Calculated properties

bare GaN(10-10) surface, N atom (in C6H18HfN3; bonded to 2 C and Hf) of the adsorbed product of the step Hf(NMe2)4 → Hf(NMe2)3* + NMe2*, adsorption density 1.01 nm⁻² by r2SCAN on r2SCAN+rVV10 geometries (remark: the product may have lower forms) → Bader charge of N (ground state) -1.29 e, Bader charge of N (with the core hole, counting its charge) -1.20 e, adsorbate's gain of Bader electrons with the core hole (which overstates the charge transfer) 0.31
pristine (001) facet of C54-type TiSi₂, N atom (bonded to 2 C and Hf) of intact adsorbed HfCp(NMe2)3, adsorption density 0.64 nm⁻² by r2SCAN on r2SCAN+rVV10 geometries (remark: the thin slab distorts; the surface is metastable, as it has a lower form; partly dissociated, with a bond stretched by over 18%) → Bader charge of N (ground state) -1.26 e
bare bixbyite In2O3(111), N atom (in C2H6N; bonded to 2 C, and to 2 In of the surface) of the adsorbed product of the step SiMe3(NMe2) → SiMe3* + NMe2*, coverage 0.56 per nm² by r2SCAN on r2SCAN+rVV10 geometries (remark: the product may have lower forms) → Bader charge of N (ground state) -1.20 e, Bader charge of N (with the core hole, counting its charge) -1.17 e, adsorbate's gain of Bader electrons with the core hole (which overstates the charge transfer) 0.37
dehydrated a-SiO₂ (strained, exposed Si sites, 1.4 free OH nm⁻²), N atom (bonded to 2 C and Si, and to Si of the surface) of intact adsorbed SiMe3(NMe2), adsorption density 0.69 nm⁻² by r2SCAN on r2SCAN+rVV10 geometries (remark: one small patch, and a learned potential made the glass; the surface is metastable, as it has a lower form) → Bader charge of N (ground state) -1.58 e, Bader charge of N (with the core hole, counting its charge) -1.36 e, adsorbate's gain of Bader electrons with the core hole (which overstates the charge transfer) 0.14
aluminum nitride (AlN), nitrogen self-interstitial (Nᵢ), defect charge of +3 by r2SCAN → Bader charge of N (one atom 0.0 Å from the defect's centre) -0.18 e, Bader charge of N (one atom 1.1 Å from the defect's centre) -0.43 e, Bader charge of Al (one atom 2.3 Å from the defect's centre) 2.40 e, Bader charge of Al (mean over 2 atoms 2.4 Å from the defect's centre) 2.37 e, Bader charge of N (mean over 2 atoms 2.6 Å from the defect's centre) -2.31 e, Bader charge of N (mean over 2 atoms 2.7 Å from the defect's centre) -2.33 e
a-HfO₂ with OH coverage of 6.7 nm⁻², N atom (bonded to H, N and C; donating an H bond to O) of intact adsorbed benzotriazole, adsorption density 0.84 nm⁻² by r2SCAN on r2SCAN+rVV10 geometries (remark: one small patch, and a learned potential made the glass) → Bader charge of N (ground state) -0.86 e, Bader charge of N (with the core hole, counting its charge) -0.95 e, adsorbate's gain of Bader electrons with the core hole (which overstates the charge transfer) 0.17
Si₃N₄(0001) (β phase, NH₂: 6.0 nm⁻², NH: 6.0 nm⁻²), surface N atom (bonded to 3 H and Si; donating an H bond to Cl, donating an H bond to N; level with the adsorbate-free surface's top heavy atom) beside reacted HCl (split into Cl (with no bond to the surface) and H (on N)), adsorption density 0.67 nm⁻² by r2SCAN on r2SCAN+rVV10 geometries (remark: other products may be lower) → Bader charge of N (ground state) -1.50 e, Bader charge of N (with the core hole, counting its charge) -1.43 e
one nitrogen atom introduced into the amorphous TaN structure, single cell, highest saddle point on the lowest-barrier percolation path, Ta neighbors at 1.96, 2.29 and 2.36 Å by r2SCAN (remark: a learned potential made the glass) → Bader charge of N -1.48 e, rough partial volume of N 9.2 Å³, largest displacement of a host atom (one of N) 0.78 Å
Si(100)-(2×1) with every dimer capped by one NH₂ and one H, the NH₂ groups aligned on one side of the row, surface N atom (bonded to 3 H and Si; donating an H bond to Cl, donating an H bond to N; 0.1 Å below the adsorbate-free surface's top heavy atom) beside reacted Cl2 (split into Cl (on Si) and Cl (with no bond to the surface)), adsorption density 0.85 nm⁻² by r2SCAN on r2SCAN+rVV10 geometries (remark: other products may be lower) → Bader charge of N (ground state) -1.51 e, Bader charge of N (with the core hole, counting its charge) -1.50 e
bare α-Al2O3(0001), N atom (bonded to 3 H, and to Al of the surface) of intact adsorbed NH3, coverage 0.73 per nm² by r2SCAN on r2SCAN+rVV10 geometries → Bader charge of N (ground state) -1.33 e, Bader charge of N (with the core hole, counting its charge) -1.31 e, adsorbate's gain of Bader electrons with the core hole (which overstates the charge transfer) 0.11
bare (111)-oriented rhodium surface, N atom (in C8H24N4Ta; bonded to 2 C and Ta, and to Rh of the surface; one of 2 alike) of reacted Ta(NMe2)5 (split into C8H24N4Ta (on Rh) and C2H6N (on Rh)), adsorption density 1.01 nm⁻² by r2SCAN on r2SCAN+rVV10 geometries (remark: other products may be lower) → Bader charge of N (ground state) -1.14 e, Bader charge of N (with the core hole, counting its charge) -1.15 e, adsorbate's gain of Bader electrons with the core hole (which overstates the charge transfer) 0.75, range of the initial-state N 1s shifts over the like atoms (highest less lowest) 0.34 eV
Ir(111)-(2×2) with 0.25 ML of O in fcc sites, N atom (bonded to N, and to Ir of the surface) of intact adsorbed N2, adsorption density 0.98 nm⁻² by r2SCAN on r2SCAN+rVV10 geometries → Bader charge of N (ground state) -0.50 e, Bader charge of N (with the core hole, counting its charge) -0.77 e, adsorbate's gain of Bader electrons with the core hole (which overstates the charge transfer) 0.91
bare NiAl(110) surface, N atom (bonded to 2 H and C, and to Al of the surface) of intact adsorbed MeNH2, adsorption density 1.08 nm⁻² by r2SCAN on r2SCAN+rVV10 geometries → Bader charge of N (ground state) -1.36 e, Bader charge of N (with the core hole, counting its charge) -1.39 e, adsorbate's gain of Bader electrons with the core hole (which overstates the charge transfer) 0.38
bare TiN(100), N atom (bonded to H and 2 C, and to Ti of the surface) of intact adsorbed HNMe2, coverage 0.86 per nm² by r2SCAN on r2SCAN+rVV10 geometries (remark: the hole is probably overscreened in this small cell) → Bader charge of N (with the core hole, counting its charge) -1.28 e, adsorbate's gain of Bader electrons with the core hole (which overstates the charge transfer) 0.59
amorphous HfO2 between TaN(001) electrodes with 4.8 more O per nm², N atom (bonded to 6 Ta at 2.17 to 2.30 Å; 3.1 Å from the defect's centre; 2.2 Å into the electrode from the electrode's outer plane) at an N vacancy (4.4 Å into the electrode from the electrode's outer plane) in a stack by r2SCAN (remark: one small model of the interface; the stack has a lower, rebuilt form) → Bader charge of N (ground state) -1.83 e
bare (110)-oriented molybdenum surface, N atom (in C8H24N4Ta; bonded to 2 C and Ta; one of 2 alike) of reacted Ta(NMe2)5 (split into C8H24N4Ta (on Mo) and C2H6N (on Mo)), adsorption density 0.89 nm⁻² by r2SCAN on r2SCAN+rVV10 geometries (remark: other products may be lower; the hole is probably overscreened in this small cell; a charge-transfer final state, so the main line may lie higher) → Bader charge of N (with the core hole, counting its charge) -1.18 e, adsorbate's gain of Bader electrons with the core hole (which overstates the charge transfer) 0.88